At the r²SCAN level, RhMgGe4 (I4/mcm) shows a plasma frequency ωp of 3.71 eV, an RMS Fermi velocity of 5.26 ×10⁵ m/s, a ρλ of 20.5 ×10⁻¹⁶ Ω m², a minimum plasma energy ħω_p of 3.07 eV, a largest principal plasma frequency of 4.75 eV and a resistivity × MFP along the best axis of 13.4 ×10⁻¹⁶ Ω m².
According to r²SCAN, CuBa8Si16 (Pm) has a plasma frequency ωp of 0.99 eV, an RMS Fermi velocity of 2.57 ×10⁵ m/s, a ρλ of 147 ×10⁻¹⁶ Ω m², a minimum plasma energy ħω_p of 0.41 eV, a largest principal plasma frequency of 1.58 eV and a resistivity × MFP along the best axis of 66.5 ×10⁻¹⁶ Ω m².
At the r²SCAN level, AlNi4Zr2Sb (P-3m1) shows a plasma frequency ωp of 3.45 eV, an RMS Fermi velocity of 3.56 ×10⁵ m/s, a ρλ of 15.8 ×10⁻¹⁶ Ω m², a minimum plasma energy ħω_p of 1.93 eV, a largest principal plasma frequency of 4.00 eV and a resistivity × MFP along the best axis of 12.4 ×10⁻¹⁶ Ω m².
According to r²SCAN, EuHAsO4 (P2/c) has a plasma frequency ωp of 0.67 eV, an RMS Fermi velocity of 1.41 ×10⁵ m/s, a ρλ of 359 ×10⁻¹⁶ Ω m², a minimum plasma energy ħω_p of 0.63 eV, a largest principal plasma frequency of 0.70 eV and a resistivity × MFP along the best axis of 330 ×10⁻¹⁶ Ω m².
At the r²SCAN level, ZnCu14Ge (Amm2) shows a plasma frequency ωp of 6.47 eV, an RMS Fermi velocity of 7.86 ×10⁵ m/s, a ρλ of 10.0 ×10⁻¹⁶ Ω m², a minimum plasma energy ħω_p of 6.14 eV, a largest principal plasma frequency of 6.94 eV and a resistivity × MFP along the best axis of 9.02 ×10⁻¹⁶ Ω m².
At the r²SCAN level, Ga2Zn8Ir (C2/m) shows a plasma frequency ωp of 4.73 eV, an RMS Fermi velocity of 7.14 ×10⁵ m/s, a ρλ of 16.7 ×10⁻¹⁶ Ω m², a minimum plasma energy ħω_p of 4.09 eV, a largest principal plasma frequency of 5.43 eV and a resistivity × MFP along the best axis of 13.2 ×10⁻¹⁶ Ω m².
At the r²SCAN level, Ga5Mg (C2/m) shows a plasma frequency ωp of 9.45 eV, an RMS Fermi velocity of 13.6 ×10⁵ m/s, a ρλ of 7.79 ×10⁻¹⁶ Ω m², a minimum plasma energy ħω_p of 9.10 eV, a largest principal plasma frequency of 10.11 eV and a resistivity × MFP along the best axis of 7.03 ×10⁻¹⁶ Ω m².
At the r²SCAN level, IrRh2Ni (Pmmm) shows a plasma frequency ωp of 5.56 eV, an RMS Fermi velocity of 3.81 ×10⁵ m/s, a ρλ of 6.53 ×10⁻¹⁶ Ω m², a minimum plasma energy ħω_p of 4.76 eV, a largest principal plasma frequency of 6.55 eV and a resistivity × MFP along the best axis of 4.76 ×10⁻¹⁶ Ω m².
According to r²SCAN, SnPtCoSc (F-43m) has a plasma frequency ωp of 3.16 eV, an RMS Fermi velocity of 5.38 ×10⁵ m/s, a ρλ of 27.9 ×10⁻¹⁶ Ω m² and a spin polarization of the current of 83 %.
At the r²SCAN level, Ga2Au10Ca (Fmmm) shows a plasma frequency ωp of 4.86 eV, an RMS Fermi velocity of 7.58 ×10⁵ m/s, a ρλ of 17.3 ×10⁻¹⁶ Ω m², a minimum plasma energy ħω_p of 4.25 eV, a largest principal plasma frequency of 5.22 eV and a resistivity × MFP along the best axis of 14.5 ×10⁻¹⁶ Ω m².
According to r²SCAN, Pt2Pd5Ni5 (C2/m) has a plasma frequency ωp of 5.08 eV, an RMS Fermi velocity of 3.57 ×10⁵ m/s, a ρλ of 9.18 ×10⁻¹⁶ Ω m², a minimum plasma energy ħω_p of 4.88 eV, a largest principal plasma frequency of 5.32 eV and a resistivity × MFP along the best axis of 8.91 ×10⁻¹⁶ Ω m².
According to r²SCAN, GaNi2As (P21/c) has a plasma frequency ωp of 3.89 eV, an RMS Fermi velocity of 5.04 ×10⁵ m/s, a ρλ of 17.0 ×10⁻¹⁶ Ω m², a minimum plasma energy ħω_p of 3.55 eV, a largest principal plasma frequency of 4.19 eV and a resistivity × MFP along the best axis of 14.5 ×10⁻¹⁶ Ω m².
According to r2SCAN+rVV10, K4Pa3PuTe8 (R-3m) has a plasma frequency ωp of 0.61 eV, an RMS Fermi velocity of 0.98 ×10⁵ m/s, a ρλ of 143 ×10⁻¹⁶ Ω m², a minimum plasma energy ħω_p of 0.42 eV, a largest principal plasma frequency of 0.69 eV and a resistivity × MFP along the best axis of 112 ×10⁻¹⁶ Ω m².
At the r²SCAN level, AlZn4Ag6 (Cmcm) shows a plasma frequency ωp of 7.38 eV, an RMS Fermi velocity of 12.4 ×10⁵ m/s, a ρλ of 11.5 ×10⁻¹⁶ Ω m², a minimum plasma energy ħω_p of 6.16 eV, a largest principal plasma frequency of 8.24 eV and a resistivity × MFP along the best axis of 9.40 ×10⁻¹⁶ Ω m².
At the r²SCAN level, AgAu6Zn3 (P21/m) shows a plasma frequency ωp of 7.13 eV, an RMS Fermi velocity of 11.2 ×10⁵ m/s, a ρλ of 11.3 ×10⁻¹⁶ Ω m², a minimum plasma energy ħω_p of 6.74 eV, a largest principal plasma frequency of 7.55 eV and a resistivity × MFP along the best axis of 10.2 ×10⁻¹⁶ Ω m².
At the r2SCAN+rVV10 level, Bi2LaSb2 (Cmcm) shows a plasma frequency ωp of 3.62 eV, an RMS Fermi velocity of 6.49 ×10⁵ m/s, a ρλ of 26.6 ×10⁻¹⁶ Ω m², a minimum plasma energy ħω_p of 1.46 eV, a largest principal plasma frequency of 4.70 eV and a resistivity × MFP along the best axis of 16.8 ×10⁻¹⁶ Ω m².